Calculated properties

LaZn2Al2 in I4/mmm was studied in DFT-r2SCAN, where its superconducting temperature at other mu star (0.10) equals 0.00 K and its superconducting temperature at other mu star (0.16) equals 0.00 K.

B2 LuHg was studied in DFT-r2SCAN, where its superconducting temperature at other mu star (0.10) equals 0.46 K and its superconducting temperature at other mu star (0.16) equals 0.00 K.

Hf3Rh2In3 in P-62m was studied in DFT-r2SCAN, where its superconducting temperature at other mu star (0.10) equals 0.10 K and its superconducting temperature at other mu star (0.16) equals 0.00 K.

LaPtSn in P-62m was studied in PBEsol+SOC, where its superconducting temperature at other mu star (0.10) equals 0.00 K and its superconducting temperature at other mu star (0.16) equals 0.00 K.

Within DFT-r2SCAN, YCoGe2 in Cmcm is found to have a superconducting temperature at other mu star (0.10) of 0.69 K and a superconducting temperature at other mu star (0.16) of 0.00 K.

Within DFT-r2SCAN, Nb2CS MAX phase in P6_3/mmc is found to have a superconducting temperature at other mu star (0.10) of 14 K and a superconducting temperature at other mu star (0.16) of 9.1 K.

Within DFT-r2SCAN, TaNbPt2 in Cmmm is found to have a superconducting temperature at other mu star (0.10) of 0.21 K and a superconducting temperature at other mu star (0.16) of 0.00 K.

Y3PdZn3Si2 in P-62m was studied in DFT-r2SCAN, where its superconducting temperature at other mu star (0.10) equals 0.97 K and its superconducting temperature at other mu star (0.16) equals 0.18 K.

L11 PtCu in R-3m was studied in PBEsol+SOC, where its superconducting temperature at other mu star (0.10) equals 0.00 K and its superconducting temperature at other mu star (0.16) equals 0.00 K.

Within DFT-r2SCAN, B2 ScCu is found to have a superconducting temperature at other mu star (0.10) of 1.2 K and a superconducting temperature at other mu star (0.16) of 0.33 K.

Y8C3O in R-3m was studied in DFT-r2SCAN, where its superconducting temperature at other mu star (0.10) equals 0.00 K and its superconducting temperature at other mu star (0.16) equals 0.00 K.

Within DFT-r2SCAN, NbB2 in I4_1/amd is found to have a superconducting temperature at other mu star (0.10) of 13 K and a superconducting temperature at other mu star (0.16) of 6.5 K.

Within PBEsol+SOC, BaPdPtSb2 in I4/mmm is found to have a superconducting temperature at other mu star (0.10) of 1.1 K and a superconducting temperature at other mu star (0.16) of 0.33 K.

ZrZnGaAl in Pmmm was studied in DFT-r2SCAN, where its superconducting temperature at other mu star (0.10) equals 0.00 K and its superconducting temperature at other mu star (0.16) equals 0.00 K.

Ba3Al2Sn2 in Immm was studied in PBEsol+SOC, where its superconducting temperature at other mu star (0.10) equals 0.00 K and its superconducting temperature at other mu star (0.16) equals 0.00 K.

C15 ScAl2 was studied in DFT-r2SCAN, where its superconducting temperature at other mu star (0.10) equals 0.00 K and its superconducting temperature at other mu star (0.16) equals 0.00 K.